DFT results

| compound | space group | system | functional | angle between the c axis and the displacement of the defect Be atom [deg] |
|---|---|---|---|---|
| wurtzite GaN | P63mc | Be on Ga's site next to interstitial F, charge -1, Cs symmetry, local vibrational mode: the 4th highest of 7, in a phonon gap | DFT (r2SCAN) | 72 |